According to DFT (LDA), a neutral Y vacancy (site 3 of 3) in Y5SiSe5 [P-1] (33-atom cell, from the pure elements) (remark: doubtful: it includes the strain energy of another functional's geometry) has a formation energy E$_f$ of 4.7 eV.
At the r2SCAN+SOC level, a (0001) film of MnIr2Al4 (about 13 Å thick (on the ordered crystal's own axes), with Ga for the outermost Al) shows a near-Fermi-level density of states (DOS, window half-width ≈ 0.2 eV) of 0.380 states/eV per atom, a highest spin moment of any atom of 3.501 Bohr magnetons and a highest atom-resolved orbital moment m$_L$ in absolute value of 0.033 Bohr magnetons.
According to r2SCAN+SOC, the (100) surface of Mg$_3$Ag$_2$Ga$_9$ [C2/m] (thickness t = 12.0 Å) has a calculated electronic band gap of 0.0 eV.
According to DFT (LDA), the (100) surface of YRh2Zn2 [P4/mbm] (10.8 Å film) has a near-Fermi-level density of states (DOS, window half-width ≈ 0.2 eV) of 0.488 states/eV per atom.
At the GAM level, V$_5$MnSi$_2$ [P$\bar{4}$m2] (remark: doubtful: the average over energy may be far from the value at the Fermi level itself, and can even change the other way) shows a near-Fermi-level density of states (DOS, window half-width ≈ 0.4 eV) of 0.874 states/eV per atom.
At the vdW-DF2 level, the (110) surface of La$_2$AsTe [P4/mmm] (thickness t = 9.4 Å) (remark: doubtful) shows a near-Fermi-level density of states (DOS, window half-width ≈ 0.2 eV) of 0.397 states/eV per atom.
At the DFT (r2SCAN) level, Se$_{\mathrm{Br}}$ (site 2 of 3) in a sheet of AuAlClBr$_3$ (1-in-18 replacement) shows a net μ$_{spin}$ per cell of 1 Bohr magnetons and a highest spin moment of any atom of 0.401 Bohr magnetons.
According to r2SCAN+SOC, Al$_{\mathrm{Sn}}$ (9-fold site) in La$_{10}$Sn$_4$O$_3$ [I4/mmm] (1-in-8 replacement) has a near-Fermi-level density of states (DOS, window half-width ≈ 0.4 eV) of 0.840 states/eV per atom.
According to DFT (PBEsol), ThPtAl [P31m] has a near-Fermi-level density of states (DOS, window half-width ≈ 0.4 eV) of 0.526 states/eV per atom.
At the DFT (r2SCAN) level, the (010) surface of K$_2$PbSSe [P2$_1$/m] (thickness t = 4.3 Å) shows a conduction band minimum below the vacuum level of 1.5 eV.
According to DFT (r2SCAN), Mg$_{\mathrm{Nb}}$ in NbO [Pm$\bar{3}$m] (1-in-12 replacement) has a substitution energy E$_{sub}$ of 0.2 eV.
When Ta (Im-3m) is measured, the shear modulus is 69 GPa (bcc (A2)), the Young's modulus is 190 GPa (bcc, 293 K), the C11 is 262 GPa (bcc), the C12 is 157 GPa (bcc), the C44 is 82 GPa (single crystal, 300 K) and the Poisson's ratio is 0.342 (bcc, 298 K). According to EAM (force field), α-Ta has an isotropic shear modulus μ (Hill approximation) of 68.18 GPa, a VRH-averaged elastic modulus E of 182.9 GPa, a second-order elastic constant C$_{11}$ of 261.0 GPa, a second-order elastic constant C$_{12}$ of 158.1 GPa, a second-order elastic constant C$_{44}$ of 82.33 GPa and a Poisson's ratio (Hill) of 0.342.